First-principles data

With transition-state theory on r2SCAN+rVV10, we obtain for the reaction C2H6ClOSi* + H* → C2H7ClOSi at a full inhibitor layer of dichlorodimethylsilane (bound by SiMe2Cl2 + H* → SiC2H6Cl* + HCl; 3.6 per nm²) on amorphous Al2O3 surface bearing 7.2 OH groups per nm² (1.11 nm² cell) (remark: this method missed its lab check on layers' densities and losses; one patch of a glass that a learned potential made; the loss may only thin the layer; the slab has a lower form) a common logarithm of the net per-site reaction rate in s⁻¹ at 150 °C, competition from other reactions ignored of 3.7, a common logarithm of the net per-site reaction rate in s⁻¹ at 250 °C, competition from other reactions ignored of 6.5, a common logarithm of the net per-site reaction rate in s⁻¹ at 350 °C, competition from other reactions ignored of 7.9 and a common logarithm of the net per-site reaction rate in s⁻¹ at 450 °C, competition from other reactions ignored of 8.7. Calculations on gaseous SiF2(NH2) (name: amidodifluorosilicon) with ωB97M-V without VV10//ωB97X-D3(BJ) (remark: not checked against measurements) yield a static electronic polarizability (α_xx + α_yy + α_zz)/3 of 5.71 Å³. Calculations on acetic acid adsorbed on bare Cu(111) (0.88 nm² cell) with transition-state theory on r2SCAN+rVV10 yield an activation energy for molecular desorption from the Arrhenius equation at 250 °C of 0.59 eV, a log10 of the prefactor of molecular desorption in s⁻¹ at 250 °C of 16.1, a common logarithm of k_des in s⁻¹ for the molecularly adsorbed species leaving intact at 150 °C of 9.0, a common logarithm of k_des in s⁻¹ for the molecularly adsorbed species leaving intact at 250 °C of 10.4, a common logarithm of k_des in s⁻¹ for the molecularly adsorbed species leaving intact at 350 °C of 11.3 and a common logarithm of k_des in s⁻¹ for the molecularly adsorbed species leaving intact at 450 °C of 11.9. With PBE0-D3(BJ)//ωB97X-D3(BJ), we obtain for the removal of one oxygen atom from an isolated SiOCl2 molecule to leave SiCl2 (remark: not checked against measurements) a bond cleavage energy at 0 K of 5.33 eV. With LDA on r2SCAN+rVV10 geometries, we obtain for a free-standing (111) film of 3 cation layers cut from polar orthorhombic (Pca21) HfO2 (polar axis c, with 4 H2O taken up on each face per 45 Å² cell) (remark: not checked against measurements; some molecules are loosely bound and turn easily; sensitive to the arrangement of H) a vacuum level step across the film (positive-polarization side minus negative-polarization side) of -2.35 eV. With ωB97X-D3(BJ), we obtain for the formation of SiH3SiHI2 from SiH2I2 and SiH2 via gas-phase insertion a Si–H interatomic distance for the bond that reacts in the first reactant of 1.48 Å, a MBO of the reacting Si–H bond in reactant 1 of 0.94 and a Si partial charge in the first reactant (Hirshfeld scheme) of 0.24 e. With r2SCAN+rVV10//rev-vdW-DF2, we obtain for CHC* on O-precovered Ir(111), 3.9 O nm⁻² (1.03 nm² cell) (remark: the same calculation in rev-vdW-DF2 missed its lab check on clean surfaces) a ΔE_f [CH4(g)/H2(g) reference] of 2.97 eV and an E_ads − E_ads(clean surface), positive if weaker of 0.36 eV. Calculations on the reaction of Ge(OH)3–OGeH3 (model compound for GeO2) with HF and the H3O⁺ ion that cleaves the Ge–O linkage in water (3 further explicit waters, etchant at 1 mol/L, its parts already together, associative path) with LC-ωPBE-D3(BJ)/SMD//B3LYP-D4 (remark: this method missed its lab check) yield a ΔG_RC relative to isolated reactants (T = 25 °C) of 20.5 kJ mol⁻¹, a free energy of TS1 with respect to the isolated reactants at 25 °C (Ge–F formation with 2 H transfers) of 41.8 kJ mol⁻¹, a ΔG of the first intermediate (adduct) vs. separated reactants at 25 °C of 15.1 kJ mol⁻¹, a relative Gibbs energy of TS2 (2 H transfers, 25 °C, separated reactants = 0) of 22.8 kJ mol⁻¹, a ΔG of the second intermediate vs. separated reactants (adduct, 25 °C) of 10.5 kJ mol⁻¹ and a G_rel of the 3rd TS (Ge-O bond-breaking step, T = 25 °C, zero at isolated reactants) of 33.4 kJ mol⁻¹. Calculations on gas-phase HI homolysis to I and H with r2SCAN-D4//ωB97X-D3(BJ) (remark: not checked against measurements) yield a bond cleavage energy at 0 K of 2.98 eV. Calculations on one Ir adatom on free-standing monolayer 1H-MoS2 with a 21.8° pentagon/heptagon tilt grain boundary (S-S bonded) with rev-vdW-DF2 on r2SCAN+rVV10 geometries (remark: the same calculation in r2SCAN+rVV10 missed its lab check) yield an E_ads at the most favorable site, referenced to the isolated atom, positive for binding of 7.92 eV and a relative energy of the deepest site (zero: adatom on pristine sheet) of -4.47 eV. With r2SCAN+rVV10, we obtain for oxygen vacancy near the a-HfO2/a-In3GaZn2O8 interface (2.9 Å into the amorphous In3GaZn2O8 from interface 1, total charge 0, reaction: the O vacancy + H2 → 2 H on its cations) (remark: one path at one site in one model; not checked against measurements) a transition-state energy relative to the isolated neutral site and gas-phase H2 of 1.94 eV and an E_FS − E(site⁰) − E(H2, gas) of 0.79 eV. Calculations on an isolated [110] wire in vacuum, 0.61 nm in diameter, of niobium arsenide NbAs (I41md) (8 atoms per repeat, as Nb4As4, 300 K, current along the wire) with PBEsol + non-self-consistent spin-orbit coupling on rescaled r2SCAN geometries (remark: not checked against measurements; partly reconstructed from the ideal cut) yield a Sharvin conductance of 3.00 G₀, a ballistic electrical conductance divided by cross-section area of 0.818 ×10¹⁵ S/m², a ballistic conductance per unit area normalised by its bulk value of 15.6 and a CRTA conductivity divided by the bulk value at identical τ of 32.0. With r2SCAN on HSE06 geometries, we obtain for an Ir(Si) center in low quartz (SiO2) (charge +2, spin 1/2, about C2 symmetry, nucleus: O with 2 Si at 1.58 to 1.63 Å, 3.89 Å from the atom with the most spin, mean of 2 alike) a ¹⁷O quadrupole coupling constant of -5.27 MHz and a Voronoi spin population of the atom of 0.006 electrons. Calculations on the aqueous cleavage of the Ge-O bond of Ge(OH)3-OGe(OH)3 (a cluster model of GeO2) by HF with H3O⁺ (3 further explicit waters, etchant at 1 mol/L, its parts already together, associative path) with ωB97M-V/C-PCM//B3LYP-D4 (remark: this method missed its lab check; the change with temperature is unreliable) yield a log10 of the per-bond transition state theory rate in s⁻¹ at 80 °C with 1 M preformed etchant complex of 3.2. With ωB97M-V without VV10//ωB97X-D3(BJ), we obtain for gaseous Ru(CO)4 (name: tetracarbonylruthenium) a μ of 1.24 D. With r2SCAN+rVV10, we obtain for hafnium substituted on the zirconium site at the 180° domain wall on (010) in ferroelectric Pca2_1 Hf0.5Zr0.5O2 (with the tetragonal pattern reversed and the polar layers in register, which is locally Pbca, cations ordered in planes that alternate along c, charge 0, defect at (0.5, 0, 0.5) of the non-polar parent's cell, one defect per 53 Å² of wall) a shortest bond distance around Hf at the energetically preferred domain-wall site of 2.03 Å, a QTAIM (Bader) net charge of Hf at its lowest-energy position at the domain wall of 2.73 e, a minimum Hf bond length in the lower-energy domain of 2.03 Å and a q_Bader(Hf) in the preferred domain of 2.73 e. Calculations on the gas-phase reaction Rh(iPr-amd)(cod) → Rh(cod) + iPr-amd (cod: 1,5-cyclooctadiene, iPr-amd: N,N'-diisopropylacetamidinato) with PBE0-D3(BJ) (remark: not checked against measurements) yield a BDE at 298 K of 366.6 kJ mol⁻¹ and a reaction entropy at 298 K and 1 bar of 223 J/(mol K). With HSE, we obtain for wurtzite GaN with Zn on 12.5% of the cation sites and Mo on 4.17% of the cation sites (stress-free, one quasi-random Ga40Zn6Mo2N48 cell, single domain) (remark: not checked against measurements) an elastic modulus C11 of 330 GPa, an elastic modulus C12 of 128 GPa, an elastic modulus C13 of 95 GPa, an elastic modulus C33 of 342 GPa and an elastic modulus C44 of 88 GPa. Calculations on the H(i)–F(i) center in cubic In2O3 (charge +1, spin 1/2, about C1 symmetry, nucleus: H with 1 O at 0.98 Å, part of the defect, 7.44 Å from the atom with the most spin) with HSE (remark: the defect's images may have set the spin's place) yield a smallest-magnitude principal value of the ¹H hyperfine tensor of -0.35 MHz, a middle principal ¹H HFC value by magnitude of -0.51 MHz and a ¹H principal hyperfine coupling constant (largest in magnitude) of 0.75 MHz. With RPBE ΔSCF on r2SCAN+rVV10 geometries, we obtain for an S atom (bonded to 3 W of the surface) of reacted thiophene (split into C4H4 (on W) and S (on W)) on bare W(110) (coverage 0.88 per nm²) (remark: not checked against measurements; other products may be lower) a core-level S 2p3/2 binding-energy shift (relative to S bonded to 2 C in gaseous thiophene, after adding the adsorbate-free surface's work function) of -3.39 eV. With r²SCAN, we obtain for polar orthorhombic HfO2 (space group Pca2_1) with 3.12% of the cations replaced by V and 1.56% of the anions replaced by N (stress-free, one quasi-random Hf31VO63N cell) (remark: not checked against measurements) a direction-averaged optical permittivity of 4.81. Calculations on O-vacancy defect in a-In-Ga-Zn-O of metal composition In:Ga:Zn = 1:3:2 (atomic) (168-atom sample no. 2) with r²SCAN (remark: a learned potential made the glass; not checked against measurements; the RPA puts such levels lower in energy; corrected for the glass's own relaxation) yield an E_CBM − ε(+2/0), each charge state in its own ground-state site of -0.28 eV. Calculations on a single gas-phase pair of neutral O and La atoms (lowest electronic state found, spin-unrestricted) with scalar-relativistic r2SCAN (remark: the basis may hold a barely bound electron too tightly) yield a ⟨S²⟩ at 0.35 Å of 0.76. Calculations on an isolated pair of neutral In and Sn atoms (lowest electronic state found, relative to the separate atoms) with scalar-relativistic MP2 (remark: not checked against measurements; less sure, as one determinant describes the pair poorly) yield a pair potential V(r) at r = 0.9 Å of 441.6 eV.